DFT results

formula, symmetry, system, theory, electron affinity [eV]
hexagonal Br2 H1 La1, No. 194, "two-dimensional crystal, thickness of 2 layers", HSEsol, 2.8
Li2RaGeSe4, I-42m, "(100) surface, 3.5 Å film", HSE06 hybrid DFT, 3.5